Formula	Symmetry	Case	Functional	Remark	Work function [eV]
Fe2 Ir3 Zn1	P4/mmm, tetragonal	(1 1 0) face, film 7.6 angstroms in thickness	PBEsol	-	5.10
Pd1 Si2 Zr2	Immm, orthorhombic	(1 0 0) face, film 7.6 angstroms in thickness	PBEsol	-	3.96
Ga1 Rh5 Y6	Immm, orthorhombic	(0 0 1) face, film 14.5 angstroms in thickness	r2SCAN	-	3.37
Cr1 N1 Ti1	P4/nmm, tetragonal	(1 0 0) face, film 5.9 angstroms in thickness	PBEsol	-	3.65
Pd2 Pt7	P-31m, trigonal	(0001) face, film 20.3 angstroms in thickness	PBEsol	-	5.80
Se4 V3	C2/m, monoclinic	(0 1 0) face, film 5.0 angstroms in thickness	r2SCAN	not the ground state; doubtful	5.17
Al4 Pd1 Y5	P4/mmm, tetragonal	(1 1 0) face, film 7.5 angstroms in thickness	HSE06	-	3.65
Ni5 Pd7	C2/m, monoclinic	(1 0 0) face, film 16.3 angstroms in thickness	r2SCAN	-	4.78